Simulation summary

Sc₂Ti in #12 was studied in r²SCAN, where its field gradient Vzz (Ti) equals 0.95 ×10²¹ V/m², its field gradient's asymmetry (Ti) equals 0.55, its quadrupole coupling size (Ti) equals 5.69 MHz and its highest NQR line (Ti) equals 1.18 MHz.
Within r²SCAN+rVV10, Cs2Cu2Te3 in P-1 is found to have a volume of 32.2 Å³ per atom.
Cu₂ZrTeSeS in #12 was studied in r²SCAN, where its interband ε2 (0.5 eV) equals 0.45, its interband ε2 (0.75 eV) equals 0.93, its interband ε2 (1 eV) equals 1.9, its interband ε2 (1.25 eV) equals 2.6, its interband ε2 (1.5 eV) equals 6.0 and its interband ε2 (2 eV) equals 13.
SrSn₂S₄ in #62 was studied in r²SCAN+rVV10 shifted to the HSE06 gap, where its computed onset above band gap equals 0.25 eV, its onset of direct absorption at 10 per μm equals 2.56 eV, its direct absorption at 589 nm equals 0.00 per μm and its efficiency of an ideal solar cell 0.5 μm thick by direct absorption equals 14.6 %.